First-principles data

formula, symmetry, method, remark, electron effective mass m* [m0]
NaBiSe2 (sodium bismuth selenide), R3m, HSE06, -, 0.19
LiInS2 (lithium indium sulfide), P-4m2, PBEsol, -, 0.22
Sn3SeS5, R3, optPBE-vdW, -, 0.43
SrH2CaO2BrCl, Cm, r2SCAN, -, 0.40
Pb2CdSnSe4 (lead cadmium tin selenide), R3m, BLYP, doubtful, 0.24
SrAl2O4 (strontium aluminum oxide), P2_1/m, AM05, -, 0.42
SrCaMgAsP, Cmc2_1, HISS, -, 0.34
In3Ga2Al2As7 (indium gallium aluminum arsenide), I-4m2, LDA, doubtful: the gap is so narrow that the bands may be inverted, 0.03
CuCNTe, P6_3mc, vdW-DF2, -, 0.92
ZnGeTeO6, P312, HSE06, -, 0.29
Ba3In4O9 (barium indium oxide), R-3, SCAN+rVV10, -, 0.27
CaMgW2O8 (calcium magnesium tungsten oxide), I-4, LDA, doubtful, 2.47
SnGe3Si6, I-4m2, LDA (VWN), doubtful: the gap is so narrow that the bands may be inverted, 0.27
Sr3Sc2Cu2O5Se2, I4/mmm, r2SCAN, -, 0.34
Sr2PbSnO6 (strontium lead tin oxide), P2_1/c, r²SCAN+rVV10, -, 0.48
BeZnGe2N4, I-4, PBEsol, -, 0.25
NaRuF6 (sodium ruthenium fluoride), R-3, LDA, doubtful, 5.11
Fr2SnCl4 (francium tin chloride), I4/mmm, HISS, -, 0.28
BeCdGe2Sb4, I-4, AK13, -, 0.04
SrTiNb2O8 (strontium titanium niobium oxide), C2/m, LDA, -, 1.25
Cd3AsBr3, Pm, r²SCAN+D3(BJ), -, 0.18
Zn3SnS4 (zinc tin sulfide), I-42m, PBEsol, -, 0.49
GaAl2P2N, Imm2, TASK, -, 0.33
Mg2AuGaS4, I-42m, HLE16, -, 0.31